Computed values

According to DFT (PBEsol), C on the N site (C_N) (next to 3 V) in hexagonal Al3V3N8 [P-6] (with 12.5% carbon) (remark: doubtful) has a net μ_spin per cell of 0.248 μ_B and a maximum local spin moment of 0.188 μ_B.
According to WC, a neutral Hf monovacancy (VHf) in a sheet of HfZrO3Te (calculated in a cell of 24 atoms) (remark: doubtful) has a net μ_spin per cell of 0.445 μ_B and a maximum local spin moment of 0.109 μ_B.
At the DFT (r2SCAN) level, In on the Cd site (InCd) in α-CdSO4 (1/4 substitution) (remark: doubtful) shows a net μ_spin per cell of 0.333 μ_B and a maximum local spin moment of 0.084 μ_B.
At the DFT (LDA) level, S on the N site (SN) (site 2 of 4) in triclinic SiGe3N4O2 [P1] (1/12 substitution) (remark: doubtful) shows a net μ_spin per cell of 0.316 μ_B and a maximum local spin moment of 0.100 μ_B.
According to DFT (r2SCAN), a neutral Y monovacancy (VY) (site 3 of 3) in monoclinic Y6InAlN8 [C2/m] (calculated in a cell of 32 atoms) (remark: doubtful: the moment doesn't fit the electron count, so bands are partly filled on this k-mesh) has a net μ_spin per cell of 2.863 μ_B and a maximum local spin moment of 0.320 μ_B.
According to DFT (LDA), a neutral Cd vacancy (next to 4 S) in HgCd3S3Se [P3m1] (32-atom cell) (remark: doubtful: the moment doesn't fit the electron count, so bands are partly filled on this k-mesh) has a net μ_spin per cell of 0.560 μ_B and a maximum local spin moment of 0.059 μ_B.
According to DFT (PBE), Nb on the W site (NbW) in tetragonal WO3 [P4/nmm] (with 25% niobium) (remark: doubtful) has a net μ_spin per cell of 0.147 μ_B and a maximum local spin moment of 0.013 μ_B.
According to r²SCAN+D3(BJ), a neutral As vacancy in wurtzite GaAs [P63mc] (36-atom cell) (remark: doubtful: the moment doesn't fit the electron count, so bands are partly filled on this k-mesh) has a net μ_spin per cell of 0.801 μ_B and a maximum local spin moment of 0.065 μ_B.